Computed values

compound & symmetry & functional & result \\
\hline
IrRhNi$_{6}$ & P-6m2 & DFT (r2SCAN) & elastic stiffness C11 368 GPa; elastic stiffness C12 198 GPa; elastic stiffness C13 154 GPa; elastic stiffness C33 390 GPa; elastic stiffness C44 49.6 GPa \\
V2Pd8Au & C2/m & DFT (r2SCAN) & elastic stiffness C44 91.2 GPa; elastic stiffness C55 50.3 GPa; elastic stiffness C66 89.6 GPa; elastic stiffness C15 -16.0 GPa; elastic stiffness C25 -2.5 GPa; elastic stiffness C35 17.2 GPa \\
BiGa$_{2}$Ca & P4/mmm & DFT (r2SCAN) & elastic stiffness C11 65.1 GPa; elastic stiffness C12 40.4 GPa; elastic stiffness C13 29.9 GPa; elastic stiffness C33 57.6 GPa; elastic stiffness C44 22.8 GPa; elastic stiffness C66 6.3 GPa \\
Sn$_{2}$Pd$_{4}$Ba$_{3}$ & C2/m & DFT (r2SCAN) & elastic stiffness C11 71.3 GPa; elastic stiffness C12 34.1 GPa; elastic stiffness C13 37.0 GPa; elastic stiffness C22 98.4 GPa; elastic stiffness C23 48.8 GPa; elastic stiffness C33 86.4 GPa \\
AgCrP$_{2}$O$_{8}$ & P-1 & r2SCAN+U & elastic stiffness C24 30.0 GPa; elastic stiffness C25 -2.9 GPa; elastic stiffness C26 -13.3 GPa; elastic stiffness C34 23.4 GPa; elastic stiffness C35 -8.7 GPa; elastic stiffness C36 -14.4 GPa \\
SnRh$_{4}$Ge$_{3}$ & Pm & DFT (r2SCAN) & elastic stiffness C44 63.3 GPa; elastic stiffness C55 71.7 GPa; elastic stiffness C66 96.0 GPa; elastic stiffness C15 -5.8 GPa; elastic stiffness C25 0.7 GPa; elastic stiffness C35 10.4 GPa \\
Pd$_{4}$LaSr$_{2}$Ge$_{4}$ & Immm & DFT (r2SCAN) & elastic stiffness C44 37.8 GPa; elastic stiffness C55 34.7 GPa; elastic stiffness C66 30.6 GPa \\
YHf5N6 & C2/m & DFT (r2SCAN) & elastic stiffness C11 470 GPa; elastic stiffness C12 141 GPa; elastic stiffness C13 172 GPa; elastic stiffness C22 474 GPa; elastic stiffness C23 171 GPa; elastic stiffness C33 440 GPa \\
C16H20MnN8O6 & P-1 & r2SCAN+rVV10 & elastic stiffness C44 7.8 GPa; elastic stiffness C55 18.6 GPa; elastic stiffness C66 6.1 GPa; elastic stiffness C14 -3.6 GPa; elastic stiffness C15 -5.2 GPa; elastic stiffness C16 5.6 GPa \\
MnF$_{4}$ & P2$_{1}$/c & r2SCAN+U+rVV10 & elastic stiffness C44 35.5 GPa; elastic stiffness C55 21.4 GPa; elastic stiffness C66 13.1 GPa; elastic stiffness C15 -0.3 GPa; elastic stiffness C25 -1.1 GPa; elastic stiffness C35 -6.4 GPa \\
LiGa(BO3)(OH)·H2O & Cc & r2SCAN+rVV10 & elastic stiffness C46 0.5 GPa \\
Zn$_{2}$Sc & Imma & DFT (r2SCAN) & elastic stiffness C11 182 GPa; elastic stiffness C12 52.0 GPa; elastic stiffness C13 44.1 GPa; elastic stiffness C22 119 GPa; elastic stiffness C23 64.9 GPa; elastic stiffness C33 166 GPa \\
Sm3Ru & Pnma & DFT (r2SCAN) & elastic stiffness C44 13.2 GPa; elastic stiffness C55 29.8 GPa; elastic stiffness C66 26.1 GPa \\
ZrYSr$_{2}$As$_{4}$ & P2/m & r2SCAN+rVV10 & elastic stiffness C44 51.2 GPa; elastic stiffness C55 50.5 GPa; elastic stiffness C66 37.9 GPa; elastic stiffness C15 -21.2 GPa; elastic stiffness C25 21.8 GPa; elastic stiffness C35 -0.4 GPa \\
Rh$_{6}$B$_{2}$P & C2/m & DFT (r2SCAN) & elastic stiffness C11 293 GPa; elastic stiffness C12 188 GPa; elastic stiffness C13 199 GPa; elastic stiffness C22 292 GPa; elastic stiffness C23 215 GPa; elastic stiffness C33 303 GPa \\
SnAg$_{2}$GeS$_{4}$ & Pmn2$_{1}$ & DFT (r2SCAN) & elastic stiffness C11 119 GPa; elastic stiffness C12 30.5 GPa; elastic stiffness C13 31.4 GPa; elastic stiffness C22 59.0 GPa; elastic stiffness C23 21.7 GPa; elastic stiffness C33 70.7 GPa \\